First-principles data

* CuCo2Br6 (C2/c, No. 15): r2SCAN+U+rVV10 volume 28 Å³/atom
* ordered Ba0.5Sr0.5Ni2Si (P-6m2, No. 187): r²SCAN volume 19 Å³/atom
* NaUGeO5 (C2/c, No. 15): r2SCAN+U volume 15 Å³/atom
* C11H12N2O2 (P-1, No. 2): r2SCAN+rVV10 volume 9 Å³/atom
* KMnNpTe3 (P21/m, No. 11): r2SCAN+rVV10 volume 35 Å³/atom
* Bi3CmO6 (R3, No. 146): r²SCAN volume 16 Å³/atom
* Ca2Pd4GaSi3 (P-4m2, No. 115): r²SCAN volume 18 Å³/atom
* Ba2Au4Zn3Ga (P-4m2, No. 115): r²SCAN volume 23 Å³/atom
* LaHfIr2Zn (I-4m2): r²SCAN volume 20 Å³/atom
* TiMn4Co10Ga5 (R-3m, No. 166): r²SCAN volume 12 Å³/atom
* Ra2GdPaO6 (Fm-3m, No. 225): r²SCAN volume 18 Å³/atom
* Sc4RhPd2 (Cmmm): r²SCAN volume 19 Å³/atom
* C10H9Mo2N3O8 (P-1): r2SCAN+rVV10 volume 10 Å³/atom
* K2Cu3RhF12 (P-1, No. 2): r2SCAN+U volume 15 Å³/atom
* Mg5AuGa4 (P4/mmm, No. 123): r²SCAN volume 18 Å³/atom
* Hf5NbRu4 (P4/mmm, No. 123): r²SCAN volume 17 Å³/atom